Calculated properties

Task: estimate the r2SCAN result for La3RhPt2In3 (space group P-62m, hexagonal).
Answer: mean Bader basin volume (La) 21.9 Å³, mean Bader basin volume (Rh) 23.1 Å³, mean Bader basin volume (Pt) 28.6 Å³ and mean Bader basin volume (In) 22.8 Å³

Q: What does r2SCAN give for RhPd5Sn2 (space group Pbam, orthorhombic)?
A: The mean Bader basin volume (Rh) is 16.3 Å³, the mean Bader basin volume (Pd) is 16.0 Å³ and the mean Bader basin volume (Sn) is 15.3 Å³.

Task: estimate the r2SCAN result for Hf5RhSb2 (space group I4/mcm, tetragonal).
Answer: mean Bader basin volume (Hf) 16.9 Å³, mean Bader basin volume (Rh) 23.0 Å³ and mean Bader basin volume (Sb) 29.4 Å³

Q: What does r2SCAN give for BiWSbO6 (space group C2, monoclinic)?
A: The mean Bader basin volume (Bi) is 19.0 Å³, the mean Bader basin volume (W) is 9.1 Å³, the mean Bader basin volume (Sb) is 18.4 Å³ and the mean Bader basin volume (O) is 13.4 Å³.

Task: estimate the r2SCAN result for ScSe2 (space group C2/m, monoclinic).
Answer: mean Bader basin volume (Sc) 10.9 Å³ and mean Bader basin volume (Se) 31.3 Å³

Q: What does r2SCAN+rVV10 give for Rb2Mn2C12O12·2H2O (space group P21/c, monoclinic)?
A: The mean Bader basin volume (Rb) is 24.5 Å³, the mean Bader basin volume (Mn) is 10.1 Å³, the mean Bader basin volume (H) is 2.3 Å³, the mean Bader basin volume (C) is 6.7 Å³ and the mean Bader basin volume (O) is 15.5 Å³.

Task: estimate the r2SCAN result for SrLuAgS3 (space group C2/m, monoclinic).
Answer: mean Bader basin volume (Ag) 20.1 Å³, mean Bader basin volume (Sr) 18.7 Å³, mean Bader basin volume (Lu) 13.9 Å³ and mean Bader basin volume (S) 27.7 Å³

Q: What does r2SCAN give for Ti2CoB2 (space group P4/mbm, tetragonal)?
A: The mean Bader basin volume (Ti) is 8.7 Å³, the mean Bader basin volume (Co) is 13.1 Å³ and the mean Bader basin volume (B) is 10.8 Å³.

Task: estimate the r2SCAN result for TiPt7 (space group I4/mmm).
Answer: mean Bader basin volume (Ti) 8.5 Å³ and mean Bader basin volume (Pt) 16.1 Å³

Q: What does r2SCAN give for Pd4AgZn15 (space group P4/mmm)?
A: The mean Bader basin volume (Pd) is 17.6 Å³, the mean Bader basin volume (Ag) is 17.5 Å³ and the mean Bader basin volume (Zn) is 12.9 Å³.

Task: estimate the r2SCAN result for Bi2IrO6 (space group P42/mnm, tetragonal).
Answer: mean Bader basin volume (Bi) 16.7 Å³, mean Bader basin volume (Ir) 11.6 Å³ and mean Bader basin volume (O) 13.6 Å³

Q: What does r2SCAN give for CdP4O11 (space group P-1, triclinic)?
A: The mean Bader basin volume (Cd) is 14.4 Å³, the mean Bader basin volume (P) is 2.9 Å³ and the mean Bader basin volume (O) is 16.9 Å³.

Task: estimate the r2SCAN result for Fe4Co5 (space group I4/mmm).
Answer: mean Bader basin volume (Fe) 11.0 Å³ and mean Bader basin volume (Co) 11.6 Å³

Task: estimate the r2SCAN result for CaScTaIr2 (space group I-4m2).
Answer: mean Bader basin volume (Ca) 14.2 Å³, mean Bader basin volume (Sc) 10.7 Å³, mean Bader basin volume (Ta) 18.0 Å³ and mean Bader basin volume (Ir) 30.9 Å³

Q: What does r2SCAN give for Ta5CrFe4 (space group P4/mmm, tetragonal)?
A: The mean Bader basin volume (Ta) is 14.9 Å³, the mean Bader basin volume (Cr) is 12.9 Å³ and the mean Bader basin volume (Fe) is 14.1 Å³.

Q: What does r2SCAN+rVV10 give for C18H13N3O3 (space group P-1, triclinic)?
A: The mean Bader basin volume (C) is 10.2 Å³, the mean Bader basin volume (H) is 6.0 Å³, the mean Bader basin volume (O) is 16.7 Å³ and the mean Bader basin volume (N) is 12.0 Å³.